Computed values

Formula, Symmetry, Theory, B_0 [GPa]
XA-type Mn₂FeAl, -, MACE-MPA-0 (machine-learned potential), 127
Cd₆Zn₃HgSe₂Te₈, Pm, PET-MAD-S 1.6 (machine-learned potential), 42